Calculated properties

HSE gives tetragonal B2NAs (space group No. 115) (-1.6% uniaxial strain parallel to [001]) a calculated E_g of 0.64 eV.